DFT (PBE) run on Al2LuLaO6 (Imm2) finished: a-axis lattice constant = 5.332 angstrom, unit-cell parameter b = 7.512 angstrom, lattice parameter c = 5.309 angstrom, density = 7.244 g/cc, avg. NN distance r_NN = 1.986 angstrom